| Formula | System | Functional | Remark | Harmonic wavenumber [cm-1] |
|---|---|---|---|---|
| low-cristobalite SiO2(101) (single-silanol coverage: 4.9 nm⁻²) | band of the O-H stretch of OH bonded to Hf (the 3rd highest in wavenumber of 3 such; one mode per cell) at the reacting site before the step Hf-O-H* + TiCl4 → Hf-O-TiCl3* + HCl (earlier: HfCl4 binds at O-H and loses Cl as HCl, then H2O replaces the grafted group's Cl with OH, releasing HCl (three times)), 1.6 nm² surface cell | DFT (PBEsol) | such values missed their lab check in r2SCAN+rVV10 | 3709 |